crystal, symmetry, system, method, remark, result
ScYGeSiO₇, "P1, triclinic", -, optB86b-vdW, doubtful: it includes the strain energy of another functional's geometry, mixing enthalpy with respect to Cm Y₂GeSiO₇ and Cm Sc₂GeSiO₇ -6.238 meV per atom
high-temperature clinoenstatite (MgSiO₃), -, "N on the O site (3-fold site), 4.17% N-doped", GGA-PBEsol, -, unit-cell parameter a 10.13 angstrom; b-axis length 8.771 angstrom; lattice constant c 5.316 angstrom; average distance from the dopant site to its nearest neighbor 1.689 angstrom; volume change per atom 0.710 %
Mg₂Sr Laves phase, -, "Zr on the Sr site, 25% Zr-doped", GGA-PBE, -, density of states within about 0.4 eV of the Fermi energy 0.939 states/eV per atom
ZrHfSrBaO₆, "P4/nmm, tetragonal", -, MACE-MPA-0+D3(BJ) (machine-learned potential), doubtful: the cell and its end members may not have kept one structure, mixing enthalpy with respect to P4/mmm BaSrHf₂O₆ and P4/mmm BaSrZr₂O₆ 0.508 meV per atom
Ga₃Fe(001) surface, "P4₂/mnm, tetragonal", film 9.9 angstroms in thickness, r2SCAN meta-GGA, doubtful: it includes the strain energy of another functional's geometry, surface energy γ 1.98 J/m2
CoNiB, Ima2, "(010) surface, 9.9 Å film", DFT-LDA, -, electron work function 4.21 eV
Ti₂ZrHf₃N₆, "P1̄, triclinic", "neutral N-site vacancy (next to 3 Hf, 1 Ti and 2 Zr), supercell size: 24 atoms, reference: pure elements", BLYP, doubtful: it includes the strain energy of another functional's geometry, E_form 3.38 eV
4H-SiC(101̄0) surface, -, 5.3 Å film with H-terminated surfaces, PBE+D4, doubtful: it includes the strain energy of another functional's geometry, surface energy γ relative to the bulk crystal and gas-phase H₂ 0.223 J/m2